* aluminium metaborate [No. 2]: DFT-r2SCAN V/N 9.5 Å³/atom
* GaGe2As3 [No. 160]: r²SCAN+D4 formation energy from the elements -0.10 eV per atom
* NbSeS [No. 186]: r²SCAN+rVV10 V/N 20.9 Å³/atom
* SrSm3C [No. 221]: the free ion's multiplets μ_eff (free f ion, 300 K) 1.6 Bohr magnetons
* PbPtBr6 [No. 84]: DFT-r2SCAN V/N 31.7 Å³/atom
* Li2RhCdIn [R-3m]: DFT-r2SCAN mass density 6.82 g/cm³, ΔE vs. competing phases 34 meV/atom, E_coh 2.76 eV per atom, D(EF) 0.29 per eV per atom
* Cs2SiSe4 [C2/m]: DFT-HSE06 calculated VBM–CBM gap 2.93 eV
* Bi2InTe3Cl3 [No. 148]: DFT-HSE06 calculated VBM–CBM gap 2.25 eV
* Pb(OH)4 [No. 7]: DFT-HSE06 calculated VBM–CBM gap 2.98 eV
* LiTlF4 [P21212]: DFT-PBE formation energy from the elements -2.15 eV per atom
* SrBe2MoN4 [P31c]: a learned potential, on a structure that the potential relaxed and DFT didn't MLIP-relaxed volume (no DFT relaxation) 13.09 Å³/atom, MLIP formation energy (MLIP-relaxed structure, no DFT relaxation) -0.841 eV per atom, ML-potential decomposition energy (negative if stable, structure relaxed by the potential and not by DFT) 82 meV/atom
* K3CoAs2 [No. 12]: DFT-r2SCAN maximum local moment m_max 2.12 Bohr magnetons, magnetic polarization J 0.00 T, unsigned degree of spin polarisation at EF 0.0 %, magnetic energy difference ΔE = E_other − EFM (lowest-energy other order) -56 meV per magnetic atom
* lithium potassium sulphate [No. 146]: DFT-HSE06 formation energy from the elements -1.96 eV per atom
* tetragonal perovskite strontium hafnium oxide: DFT-PBE V/N 14.0 Å³/atom
* LiAgF3 [No. 29]: DFT-r2SCAN magnetic moment per atom 0.00 μ_B/atom
* Li2NiTiO4 [I4/mmm], no spin: r²SCAN+U mass density 4.63 g/cm³, D(EF) 0.221 per eV per atom
* cobalt(IV) oxide [No. 115]: r²SCAN+U formation energy from the elements -0.51 eV per atom
* (H3O)UO2(PO4) [No. 14]: PET-OMat, harmonic, on a structure that the potential relaxed and DFT didn't minimum optical mode frequency at Γ from a machine-learning force field (MLFF, imaginary modes negative) 35 cm⁻¹, highest Γ-point phonon frequency without LO-TO splitting (machine-learning potential) 3065 cm⁻¹, minimum phonon frequency over cell-doubling q-points with a machine-learned interatomic potential (negative values denote imaginary frequencies) 16 cm⁻¹, most negative phonon frequency (MLIP, 0 if no imaginary modes) 0 cm⁻¹, upper limit of the phonon spectrum predicted by an ML potential 3088 cm⁻¹, first moment of the normalised phonon DOS from a machine-learned potential 707 cm⁻¹
* BeCrO3H [No. 164]: DFT-HSE06 calculated smallest valence-to-conduction band separation at the same k-point 4.21 eV
* LiRhBe [No. 129]: DFT-r2SCAN bulk modulus B0 58 GPa
* CaSc2TiS6 [No. 12]: r²SCAN+D3 V/N 22.1 Å³/atom
* magnesium chromite [No. 227], gap: HSE06, wavelength: 589, thickness: 500: r²SCAN+U with independent particles and HSE06's gap IPA optical dielectric constant 3.92
* ZnSi2S5 [C222]: GW (G0W0@r²SCAN) calculated VBM–CBM gap 4.29 eV
* AlN [P42/mnm]: DFT-r2SCAN mass density 3.14 g/cm³, ΔE vs. competing phases 32 meV/atom, E_coh 5.79 eV per atom [experiment: AlN (P63mc): cohesive energy = 266 kcal/mol, or 5.77 eV per atom (atomization energy per formula unit); AlN (point group 6mm, P63mc): density = 3.26 g/cm³]